Calculated properties

three-reactant thermal ALD of tungsten on the W(110) facet, with a WOF4 dose, then a CH3CH2I dose, then a H2 dose, doses: 10 Pa for 2 s then 100 Pa for 10 s then 100 Pa for 10 s, with 5 s purges | a mean-field microkinetic model on optB88-vdW//rev-vdW-DF2 (worse than guessing on published processes) (remark: this model missed its lab check; saturation is unsure, as dense layers rebuild the surface; no growth of W, with solid C favoured; that may be false, as this functional puts deposition too far uphill) | net W growth per cycle (300 °C) 0.00 atoms/nm² | net W growth per cycle (400 °C) 0.00 atoms/nm²